Simulation summary

| Formula | Symmetry | Method | Volume [Å³ per atom] |
|---|---|---|---|
| ScNb2Zn6 | P6/mmm | PET-OMat-S (machine-learned potential) | 16 |